Computed values

| Formula | System | Method | Remark | Result |
|---|---|---|---|---|
| oxygen interstitial (O_i) in amorphous Ga-Zn oxide with Ga:Zn = 1:1 | site forming a peroxide O–O dimer in charge state 0, first O bound to Zn (1.96, 1.98 Å), second to Ga (1.91 Å) and Zn (2.17 Å), Fermi energy at the conduction band edge, with respect to ½O2 | r2SCAN | a learned potential made the glass; not checked against measurements, and a related check on crystals missed; one site in one model | formation energy in charge state 0 0.75 eV; formation energy in charge state -2 -1.43 eV |
| CH2C(CH2)NC/δ-Ni2Si(100) (Ni-terminated, axes b < a < c) | - | rev-vdW-DF2 | this method missed its lab check | formation energy relative to CH4(g), NH3(g) and H2(g) 4.83 eV |
| wurtzite zinc oxide | defect pair of silicon substituting for zinc and a missing zinc atom, charge +2, spin 1, about Cs symmetry, nucleus: O with 4 Zn at 1.95 to 1.98 Å, 3.03 Å from the atom with the most spin, mean of 2 alike | HSE06 | - | ¹⁷O hyperfine coupling (Axx + Ayy + Azz)/3 -1.89 MHz; uniaxial hyperfine constant b of the oxygen-17 nucleus (A∥ = a + 2b) -2.79 MHz; ¹⁷O NQCC -0.59 MHz; EFG asymmetry (Vxx − Vyy)/Vzz 0.18; N↑ − N↓ in the atom's Voronoi cell 0.030 electrons; s contribution to the site's PAW-sphere spin magnetisation 0.001 electrons |
| Si-adsorbed CuAl2(110) (θ phase, Al-terminated, one adatom per supercell) | cut with its top layer 1.35 Å above the next (Al) layer, termination variant 1, 163 Å² surface cell | r2SCAN | not checked against measurements | k∥-conserving fraction of electron reflection 0.75; fraction of electrons undergoing interband reflection 0.28 |
| m-zirconia | osmium substituting for zirconium, M_tot = 3 μ_B at q = +1, M_tot = 2 μ_B at q = 0 | HSE06 | such energies were too low in their lab check | vertical optical emission energy, conduction band to defect, charge +1 before capture 1.68 eV; vertical photoionization energy for electron emission from charge state 0 3.37 eV |
| CH3CNCH3* ⟶ CH3NCCH2* + H* at the Si-terminated (011) facet of RhSi (MnP structure type, lattice constants b < a < c) | - | harmonic transition-state theory on r2SCAN+rVV10//rev-vdW-DF2 | the same calculation in rev-vdW-DF2 missed its lab check on barriers | log10 of the forward rate coefficient in s⁻¹ at 200 °C 0.1; log10 of the forward rate coefficient in s⁻¹ at 300 °C 2.2; log10 of the forward rate coefficient in s⁻¹ at 400 °C 3.7; common logarithm of the rate constant of the back reaction in s⁻¹ per site, at 300 °C and unit coverages 4.9 |
| zircon-type hafnium silicate | missing silicon atom, charge -4, atom: O with 2 Hf at 1.93 to 1.97 Å, 1.7 Å from the defect | r2SCAN ΔSCF | such values missed their lab check | O 1s core-level shift (CLS) referenced to the ideal bulk crystal -3.26 eV; initial-state component of the oxygen 1s XPS chemical shift, referenced to the defect-free host -2.70 eV; core-hole screening component of the oxygen 1s XPS chemical shift vs. the defect-free crystal -0.56 eV |
| single gas-phase pair of neutral Cl and Lu atoms | lowest-lying state found, classical elastic scattering, repulsive part of the interaction, vs. relative kinetic energy | scalar-relativistic LDA | not checked against measurements | momentum transfer cross-section σmt at a collision energy of 100 eV 4.06 Å²; momentum transfer cross-section σmt at a collision energy of 300 eV 2.50 Å²; momentum transfer cross-section σmt at a collision energy of 1000 eV 1.32 Å²; momentum transfer cross-section σmt at a collision energy of 3000 eV 0.686 Å² |
| AlN(0001) with 3/4 ML NH2 and 1/4 ML NH3 on the top-layer Al atoms | reaction Ru(acac)2(CO)2 → Ru(acac)2(CO)* + CO (Ru(acac)2(CO)2 = bis(acetylacetonato)dicarbonylruthenium), 10 Pa gas pressure, 1.00 nm² cell | transition-state theory on optB88-vdW//r2SCAN+rVV10 | r2SCAN+rVV10 missed its lab check on sticking probabilities; crowded by its periodic images; the polar slab has an unscreened field; with estimated vibrations | log10(r_net / s⁻¹) per site at 150 °C, competing reactions neglected -18.1; log10(r_net / s⁻¹) per site at 250 °C, competing reactions neglected -15.4; log10(r_net / s⁻¹) per site at 350 °C, competing reactions neglected -13.6; log10(r_net / s⁻¹) per site at 450 °C, competing reactions neglected -12.3 |
| interstitial In in amorphous TiN | largest-void insertion with ionic relaxation, mean of the per-site values | RPBE on r2SCAN geometries | the same calculation in r2SCAN missed its lab check; a learned potential made the glass; other atoms move most in some hops; the glass settled further at some sites; single hops understate the barrier to diffusion | lowest single-hop migration barrier 2.54 eV; saddle-point energy of the lowest-barrier hop relative to bulk In 4.12 eV |
| 4H-silicon carbide | beryllium substituting for carbon, at the k site of C, total magnetic moment 1 μ_B for q = +3 and 0 μ_B for q = +2 | DD-r2SCAN | it has rearranged away from the named sites; a lower electronic state was found; such values missed their lab check | reorganization energy in charge state +3, from the optimized geometry of charge state +2 0.69 eV; Huang–Rhys factor S for relaxation in charge state +3 from the geometry of charge state +2 18; ħω_eff, charge state q = +3, along the +3/+2 configuration coordinate 34 meV; reorganization energy in charge state +2, from the optimized geometry of charge state +3 0.72 eV; Huang–Rhys factor S for relaxation in charge state +2 from the geometry of charge state +3 16; ħω_eff, charge state q = +2, along the +3/+2 configuration coordinate 41 meV |
| 2-atom gold nucleus on clean TiN(111) (Ti-terminated) | lowest-energy isomer identified, without surface reaction | PBEsol | the same calculation in r2SCAN+rVV10 missed its lab check; the program warned about an electronic state; the slab's magnetism may be an artefact | energy gain per atom on clustering of isolated adatoms (positive if clustering is favourable) 0.05 eV; energy required to detach a single atom from the cluster onto the bare surface as an isolated adatom 0.09 eV; energy per atom relative to the bulk metal -0.84 eV; average energy per atom needed to remove all atoms of the cluster from the surface to vacuum as free atoms 4.57 eV |
| amorphous Al2O3 with 7.2 OH per nm² | tricarbonyl(cycloheptatriene)molybdenum adsorbed on a full inhibitor layer of bis(dimethylamino)dimethylsilane (bound by SiMe2(NMe2)2 + H* → SiC4H12N* + C2H7N; 1.8 per nm²), less one molecule per cell,, 1.11 nm² cell | r2SCAN+rVV10 | not checked against measurements; includes a rearrangement of the surface; one patch of a glass that a learned potential made; the slab has a lower form | molecular ΔE_ads (negative for binding) -1.14 eV |
| MeOH adsorbed on hydroxylated bixbyite Y2O3(111), with 3.1 bridging OH per nm² | intact molecule, surface coverage 0.52 nm^-2 | r2SCAN+rVV10 | a bond of the surface opens | surface deformation energy 0.30 eV; adsorbate deformation energy 0.13 eV; interaction energy of the deformed adsorbate and surface -1.57 eV; nonlocal vdW term of the adsorption energy -0.17 eV; change in zero-point energy upon adsorption 0.04 eV; highest normal-mode wavenumber of the adsorbate in the harmonic approximation 3098 cm-1 |
| Ce-doped o-ZrO2 (Pca2₁) at 6.25% of the cation sites, with the dopants layered in successive adjacent cation planes perpendicular to b | stress-free Zr30Ce2O64 supercell, uniform ferroelectric switching through the tetragonal phase | r2SCAN | not checked against measurements | transition-state energy for polarization switching, relative to the initial polar state 33.1 meV per formula unit; ΔE between final and initial polarization states, E_final − E_initial, with dopants kept on their original sites -0.1 meV per formula unit; spontaneous polarization Ps (half the switched charge along c) 49.1 μC cm⁻² |
| reaction of [In(H2O)6]³⁺ with H2NSO3⁻ in water to give [In(H2NSO3)(H2O)5]²⁺ and H2O | ligand, in any protonation state: sulfamate | DLPNO-CCSD(T)/CBS//B3LYP-D4 plus ωB97M-V/SMD solvation with no outer waters | the same calculation in ωB97M-V/SMD missed its lab check; the method's mean absolute error on like measurements is 9.5 log units | binding constant expressed as log10 K at 25 °C 4.0 |